Simulation summary

O diffusion along the coincidence interface of Cu(111) with O-terminated α-quartz SiO2(0001), matched at 4:1 surface cells, rotated by 0°, SiO2 strained by 2.8% and 2.8% / RPBE (remark: the same calculation in r2SCAN missed its lab check; an idealized interface) / segregation energy from its most stable site in bulk Cu (negative if bound): -1.03 eV